Calculated properties

Crystal  Symmetry  Theory  Electron effective mass [m_0]
Sb5As3Se12  Pm  SOGGA  0.30